DFT results

According to r²SCANh, ordered In0.5Al0.5P0.75Sb0.25 (space group #8) has a computed band gap of 1.26 eV.
At the PBEsol level, Lu3Bi3Al2N (space group #42) (in the unit cell of Lu3Sc3Al2N) shows a computed band gap of 0.00 eV.
At the HSE06+D3 level, C10H16O5 (space group P1) (at 2 GPa) shows a computed band gap of 7.26 eV.
At the TPSS level, Cs3KAg2As2 (space group Pm) shows a computed band gap of 1.07 eV.